DFT results

At the r2SCAN meta-GGA level, ErCo(CN)6 (P63/mmc, #194) shows an electrons per atom (filled shells, N 2p) of 3.6 and a band centre from the valence band top (filled shells, N 2p) of -2.32 eV. According to r2SCAN meta-GGA, ZrFe6Sn6 (P6/mmm, #191) has an electrons per atom (filled shells, Sn 5p) of 2.9 and a band centre from the Fermi level (filled shells, Sn 5p) of -3.75 eV. At the r2SCAN+rVV10 level, AgScCl4 (C2/m, #12) shows an electrons per atom (filled shells, Ag 4d) of 9.9, a band centre from the valence band top (filled shells, Ag 4d) of -1.95 eV, an electrons per atom (filled shells, Sc 3d) of 1.5, an electrons per atom (filled shells, Cl 3p) of 5.5 and a band centre from the valence band top (filled shells, Cl 3p) of -3.26 eV. At the r2SCAN meta-GGA level, Ta6PtSb (Pm-3) shows an electrons per atom (filled shells, Ta 5d) of 4.1, a band centre from the Fermi level (filled shells, Ta 5d) of -2.36 eV, an electrons per atom (filled shells, Pt 5d) of 8.7, a band centre from the Fermi level (filled shells, Pt 5d) of -4.34 eV, an electrons per atom (filled shells, Sb 5s) of 1.4 and a band centre from the Fermi level (filled shells, Sb 5s) of -11.24 eV. According to r2SCAN meta-GGA, Ba3Zn2Ge3 (Cmcm) has an electrons per atom (filled shells, Ge 4p) of 3.9 and a band centre from the Fermi level (filled shells, Ge 4p) of -2.14 eV. According to r2SCAN meta-GGA, Y2Pt6Ga (C2/m, #12) has an electrons per atom (filled shells, Y 4d) of 1.9, a band centre from the Fermi level (filled shells, Y 4d) of -3.25 eV, an electrons per atom (filled shells, Pt 5d) of 9.0, a band centre from the Fermi level (filled shells, Pt 5d) of -3.41 eV, an electrons per atom (filled shells, Ga 4s) of 1.1 and a band centre from the Fermi level (filled shells, Ga 4s) of -7.99 eV. At the r2SCAN+rVV10 level, Au2(Se6)(AsF6)2 (P-1) shows an electrons per atom (filled shells, Se 4p) of 3.7, a band centre from the valence band top (filled shells, Se 4p) of -3.41 eV, an electrons per atom (filled shells, F 2p) of 5.6 and a band centre from the valence band top (filled shells, F 2p) of -4.64 eV. At the r2SCAN meta-GGA level, CaLa5Zn6 (Cmmm, #65) shows an electrons per atom (filled shells, La 5d) of 2.8, a band centre from the Fermi level (filled shells, La 5d) of -1.59 eV, an electrons per atom (filled shells, La 4f) of 0.2, a band centre from the Fermi level (filled shells, La 4f) of -0.92 eV, an electrons per atom (filled shells, Zn 3d) of 9.9 and a band centre from the Fermi level (filled shells, Zn 3d) of -7.20 eV.